α-cristobalite SiO2(101) surface with 4.9 single silanol groups per nm², band of the symmetric C-H stretch of CH3 bonded to Al (2 modes per cell) at the reacting site after the step Hf-O-H* + AlMe3 → Hf-O-AlMe2* + CH4 (earlier: HfCl4 binds at O-H and loses Cl as HCl, then H2O replaces the grafted group's Cl with OH, releasing HCl (three times)), supercell cross-section 1.6 nm²; rev-vdW-DF2 (remark: not checked against measurements; the product may have lower forms); infrared intensity (per cell, field normal to the surface) 13 km/mol